DFT results

According to DFT-r2SCAN, Sc-doped Pbcn Hf₀.₅Zr₀.₅O₂ (6.25 cat.% Sc) with compensating O vacancies on 1.56% of O sites (on a (001) polar-phase template at -2% epitaxial strain, in its own energetically favored orientation, one Hf₁₅Zr₁₅Sc₂O₆₃ quasirandom configuration) (remark: not checked against measurements) has a total energy relative to the ferroelectric orthorhombic (Pca2_1) film of 33.7 meV per formula unit. According to DFT-r2SCAN, monoclinic (P21/c) Hf0.5Zr0.5O2 with Ca on 3.12% of the cation sites and compensating vacancies on 1.56% of the O sites (clamped to the polar phase's (111) plane at +1% biaxial strain, in its own lowest orientation, one quasi-random Zr16Hf15CaO63 cell) (remark: not checked against measurements) has a total energy relative to the ferroelectric orthorhombic (Pca2_1) film of 26.5 meV per formula unit. At the HSE06 on r2SCAN+rVV10 geometries level, polar orthorhombic (Pca21) ZrO2 with Ti on 6.25% of the cation sites (clamped to the polar phase's (111) plane at -3% biaxial strain, in its own lowest orientation, one quasi-random Zr30Ti2O64 cell) (remark: not checked against measurements) shows a total energy relative to the ferroelectric orthorhombic (Pca2_1) film of -0.9 meV per formula unit. According to HSE06 on r2SCAN+rVV10 geometries, the tetragonal (P42/nmc) phase of HfO₂ doped with Al on 6.25% of cation sites, with 1.56% of the O sites vacant for charge compensation (on a (001) polar-phase template at -3% epitaxial strain, in its own energetically favored orientation, one Hf₃₀Al₂O₆₃ quasirandom configuration) (remark: the same calculation in r2SCAN+rVV10 missed its lab check; the tetragonal cell is distorted, and is tetragonal only on average) has a total energy relative to the ferroelectric orthorhombic (Pca2_1) film of -14.7 meV per formula unit. At the r2SCAN+rVV10 level, antipolar o-Hf₀.₅Zr₀.₅O₂ (Pbca) with 6.25% La cation substitution compensated by 1.56% vacancies on the O sublattice (on a (001) polar-phase template at +2% epitaxial strain, in its own energetically favored orientation, one Hf₁₅Zr₁₅La₂O₆₃ quasirandom configuration) (remark: not checked against measurements) shows a total energy relative to the ferroelectric orthorhombic (Pca2_1) film of -19.0 meV per formula unit. At the r2SCAN+rVV10 level, Ba-doped polar orthorhombic HfO₂ (Pca2₁) with Ba on 3.12% of cation sites and charge-compensating vacancies on 1.56% of O sites (on a (001) polar-phase template at +2% epitaxial strain, in its own energetically favored orientation, one Hf₃₁BaO₆₃ quasirandom configuration) (remark: not checked against measurements) shows a total energy relative to the ferroelectric orthorhombic (Pca2_1) film of -16.8 meV per formula unit. According to HSE06 on r2SCAN+rVV10 geometries, m-phase HfO₂ (P21/c) with a titanium content of 6.25% of all cations (on a (111) polar-phase template at -1% epitaxial strain, in its own energetically favored orientation, one Hf₃₀Ti₂O₆₄ quasirandom configuration) (remark: not checked against measurements; the monoclinic phase is strongly distorted) has a total energy relative to the ferroelectric orthorhombic (Pca2_1) film of -23.3 meV per formula unit. According to DFT (LDA), tetragonal-phase HfO₂ with space group P42/nmc (on a (011) polar-phase template at -3% epitaxial strain, each phase in its own minimum-energy orientation) (remark: the same calculation in r2SCAN+rVV10 missed its lab check; the tetragonal cell is distorted, and is tetragonal only on average) has a total energy relative to the ferroelectric orthorhombic (Pca2_1) film of -37.6 meV per formula unit. According to DFT-PBEsol, antipolar o-ZrO₂ (Pbca) with 3.12% Ca cation substitution compensated by 1.56% vacancies on the O sublattice (on a (001) polar-phase template at +1% epitaxial strain, in its own energetically favored orientation, one Zr₃₁CaO₆₃ quasirandom configuration) (remark: not checked against measurements) has a total energy relative to the ferroelectric orthorhombic (Pca2_1) film of -13.6 meV per formula unit. At the r2SCAN+rVV10 level, antipolar o-HfO₂ (Pbca) with 3.12% Mg cation substitution compensated by 1.56% vacancies on the O sublattice (on a (111) polar-phase template at -3% epitaxial strain, in its own energetically favored orientation, one Hf₃₁MgO₆₃ quasirandom configuration) (remark: not checked against measurements) shows a total energy relative to the ferroelectric orthorhombic (Pca2_1) film of -27.0 meV per formula unit. At the r2SCAN+rVV10 level, Hf₀.₅Zr₀.₅O₂ in the polar orthorhombic Pca2_1 phase (on a (111) polar-phase template at -3% epitaxial strain, in its own energetically favored orientation, one Hf₁₆Zr₁₆O₆₄ quasirandom configuration) (remark: not checked against measurements) shows a total energy relative to the ferroelectric orthorhombic (Pca2_1) film of -0.8 meV per formula unit. At the DFT-r2SCAN level, polar orthorhombic (Pca21) Hf₀.₅Zr₀.₅O₂ with Ce on 6.25% of the cation sites (on a (001) polar-phase template at +1% epitaxial strain, in its own energetically favored orientation, one Hf₁₅Zr₁₅Ce₂O₆₄ quasirandom configuration) (remark: not checked against measurements) shows a total energy relative to the ferroelectric orthorhombic (Pca2_1) film of -4.6 meV per formula unit. At the DFT-r2SCAN level, monoclinic (P21/c) ZrO2 with Ge on 6.25% of the cation sites (clamped to the polar phase's (001) plane at 0% biaxial strain, in its own lowest orientation, one quasi-random Zr30Ge2O64 cell) (remark: not checked against measurements) shows a total energy relative to the ferroelectric orthorhombic (Pca2_1) film of -19.2 meV per formula unit. At the HSE06 on r2SCAN+rVV10 geometries level, monoclinic ZrO₂, space group P21/c, with Y on 6.25% and Ta on 6.25% of cation sites (on a (001) polar-phase template at 0% epitaxial strain, in its own energetically favored orientation, one Zr₂₈Y₂Ta₂O₆₄ quasirandom configuration) (remark: not checked against measurements) shows a total energy relative to the ferroelectric orthorhombic (Pca2_1) film of -47.4 meV per formula unit. According to r2SCAN+rVV10, the tetragonal (P42/nmc) phase of Hf₀.₅Zr₀.₅O₂ doped with Ga on 6.25% of cation sites, with 1.56% of the O sites vacant for charge compensation (on a (001) polar-phase template at -1% epitaxial strain, in its own energetically favored orientation, one Hf₁₅Zr₁₅Ga₂O₆₃ quasirandom configuration) (remark: this method missed its lab check) has a total energy relative to the ferroelectric orthorhombic (Pca2_1) film of 13.2 meV per formula unit. At the HSE06 on r2SCAN+rVV10 geometries level, polar orthorhombic (Pca21) ZrO2 with Ba on 3.12% of the cation sites and compensating vacancies on 1.56% of the O sites (clamped to the polar phase's (111) plane at -3% biaxial strain, in its own lowest orientation, one quasi-random Zr31BaO63 cell) (remark: not checked against measurements) shows a total energy relative to the ferroelectric orthorhombic (Pca2_1) film of 0.0 meV per formula unit. At the DFT-r2SCAN level, polar orthorhombic (Pca21) Hf0.5Zr0.5O2 with Y on 6.25% of the cation sites and compensating vacancies on 1.56% of the O sites (clamped to the polar phase's (001) plane at +1% biaxial strain, in its own lowest orientation, one quasi-random Hf15Zr15Y2O63 cell) (remark: not checked against measurements) shows a total energy relative to the ferroelectric orthorhombic (Pca2_1) film of -5.4 meV per formula unit. At the r2SCAN+rVV10 level, monoclinic (P21/c) ZrO2 with Ce on 6.25% of the cation sites (clamped to the polar phase's (001) plane at -1% biaxial strain, in its own lowest orientation, one quasi-random Zr30Ce2O64 cell) (remark: not checked against measurements) shows a total energy relative to the ferroelectric orthorhombic (Pca2_1) film of -12.9 meV per formula unit. According to HSE06 on r2SCAN+rVV10 geometries, monoclinic (P21/c) ZrO2 with Mg on 3.12% of the cation sites and compensating vacancies on 1.56% of the O sites (clamped to the polar phase's (001) plane at -3% biaxial strain, in its own lowest orientation, one quasi-random Zr31MgO63 cell) (remark: not checked against measurements) has a total energy relative to the ferroelectric orthorhombic (Pca2_1) film of -46.1 meV per formula unit. At the DFT-r2SCAN level, the tetragonal (P42/nmc) phase of ZrO₂ doped with Sr on 3.12% of cation sites, with 1.56% of the O sites vacant for charge compensation (on a (111) polar-phase template at -1% epitaxial strain, in its own energetically favored orientation, one Zr₃₁SrO₆₃ quasirandom configuration) (remark: the same calculation in r2SCAN+rVV10 missed its lab check) shows a total energy relative to the ferroelectric orthorhombic (Pca2_1) film of 14.7 meV per formula unit. According to HSE06 on r2SCAN+rVV10 geometries, ZrO₂ in the polar orthorhombic Pca2_1 phase (on a (111) polar-phase template at +3% epitaxial strain, each phase in its own minimum-energy orientation) (remark: not checked against measurements) has a total energy relative to the ferroelectric orthorhombic (Pca2_1) film of 0.0 meV per formula unit. According to DFT-PBEsol, the tetragonal (P42/nmc) phase of ZrO₂ doped with Gd on 6.25% of cation sites, with 1.56% of the O sites vacant for charge compensation (on a (001) polar-phase template at +2% epitaxial strain, in its own energetically favored orientation, one Zr₃₀Gd₂O₆₃ quasirandom configuration) (remark: the same calculation in r2SCAN+rVV10 missed its lab check; the tetragonal cell is distorted, and is tetragonal only on average) has a total energy relative to the ferroelectric orthorhombic (Pca2_1) film of 1.2 meV per formula unit. At the DFT-r2SCAN level, polar orthorhombic (Pca21) HfO2 with Sr on 3.12% of the cation sites and compensating vacancies on 1.56% of the O sites (clamped to the polar phase's (001) plane at 0% biaxial strain, in its own lowest orientation, one quasi-random Hf31SrO63 cell) (remark: not checked against measurements) shows a total energy relative to the ferroelectric orthorhombic (Pca2_1) film of 0.0 meV per formula unit. According to DFT-PBEsol, antipolar o-Hf₀.₅Zr₀.₅O₂ (Pbca) with 3.12% Mg cation substitution compensated by 1.56% vacancies on the O sublattice (on a (001) polar-phase template at -3% epitaxial strain, in its own energetically favored orientation, one Zr₁₆Hf₁₅MgO₆₃ quasirandom configuration) (remark: not checked against measurements) has a total energy relative to the ferroelectric orthorhombic (Pca2_1) film of -80.8 meV per formula unit.